DFT results

According to r2SCANh, Na4Ga2SnO7 (P21, No. 4) has a net spin moment of 0.0 μ_B/atom. At the DFT (PBE) level, Mn2Al (P6/mmm) shows a density of 5.84 g cm⁻³, an E_hull (compound itself excluded from the hull) of 103 meV per atom, an atomisation energy per atom of 3.87 eV/atom and a N(E_F) of 0.53 per eV per atom. At the r2SCAN meta-GGA level, PdSn (P63/mmc, No. 194) shows a net spin moment of 0.0 μ_B/atom. At the r2SCAN meta-GGA level, Mn4Co8InGe3 (Pm-3m, No. 221) shows a maximum atomic magnetic moment μ_max of 3.29 μ_B, a saturation magnetisation μ_0M_s of 1.19 T, a magnitude of the spin polarization at the Fermi level of 60 % and a FM stabilisation energy against the most favourable competing order of 38 meV per magnetic atom. According to r2SCAN meta-GGA, Y2Ru3Ge5 (Ibam) has a density of 8.00 g cm⁻³, an E_hull (compound itself excluded from the hull) of -38 meV per atom, an atomisation energy per atom of 5.33 eV/atom and a N(E_F) of 0.15 per eV per atom. According to r2SCAN meta-GGA, KFeTe2 (C2/c, No. 15) has a formation energy per atom of -0.6 eV/atom. According to r2SCAN+rVV10, Ba2Mg3As2Te2 (P2/m, No. 10) has a volume per atom of 32 Å³/atom. At the r2SCAN meta-GGA level, Ba3Si4B4O17 (C2/c, No. 15) shows a formation energy per atom of -3.0 eV/atom.